Crystal & Case & Theory & Remark & ΔE$_{pass}$ vs. H$_{2}$ and F$_{2}$ molecules, Fermi level at the GaN midgap (exothermic < 0) [eV] & Passivation reaction energy (negative if exothermic) from HF (Fermi level at mid-gap of GaN) [eV] \\
\hline
an O vacancy with added H and F near the interface of Al2O3 on GaN(0001) & 0.8 Å into the amorphous Al2O3 from interface 1, the Ga face, (0001), of GaN against Al2O3 & HSE06 & one site in one model; a lower structure may be missing; not checked against measurements & -5.18 & -2.28 \\